{"compound": "single adsorbed platinum atom on (110)-oriented copper strained 3% in biaxial tension", "method": "r²SCAN+rVV10", "remark": "the adatom is metastable, as it's lower once it enters or rearranges the surface", "adatom–surface-atom exchange energy [eV]": -0.378}